Calculated properties

beta-CoAl was studied in DFT (LDA), where its μ_s (repulsion due to spin fluctuations) equals 0.30.